BaPtSi₃ in I4mm, Pd_Pt, 1 of 5 replaced by HSE06 hybrid DFT => density of states within about 0.4 eV of the Fermi level 0.283 states/eV per atom
Hf3Cu4Si2 in P-62m by r2SCAN-L => volume 15 Å³/atom
stannite-type Cu₂HgSiTe₄, Au_Hg, 1 of 5 replaced by optB88-vdW => computed gap between filled and empty levels 0.000 eV
RbLaMo₂O₈ in P4/nnc by HSE06 hybrid DFT => computed widest gap near the Fermi level 5.547 eV, computed gap between filled and empty levels 5.547 eV
WCo₄Rh₄ in Cm by DFT (PBEsol) => computed band gap 0.0 eV
Ge3N4 in P31c, Re substituting for Ge (site 2 of 2), 1 in 12 by HSE06 hybrid DFT => lattice constant a 8.281 Å, lattice constant c 5.937 Å, change in volume per atom 1.822 %
Pd5Ag4Zn in P4/mmm, (110) surface, 8.0 Å film by rev-vdW-DF2 => work function 5.0 eV
WVS₂Se₂ in P1, Bi_S (site 4 of 4), 1 of 8 replaced by HSE06+D3(BJ) (remark: doubtful: the cells may differ in a second way, such as a distortion that only some of them made, so their differences needn't come from the stated change) => substitution energy 2.3 eV
Ga2Al3N5 in R3m, neutral Ga vacancy (site 1 of 2), 40-atom cell, from the pure elements by r2SCAN meta-GGA => formation energy 7.2 eV
Ru₂Ni₂Cu₃ in R3m by HISS => computed band gap 0.0 eV
K₂VFCl₄ in P4/mmm, neutral v_V, periodic cell with 32 atoms by HSE06 hybrid DFT => net spin moment of the cell 3 μB, largest spin moment on one atom 0.871 μB
SrCu₂Se₂ (112̄0) surface in P3̄m1, slab thickness = 8.2 Å by DFT (PBEsol) => computed smallest direct gap 0.919 eV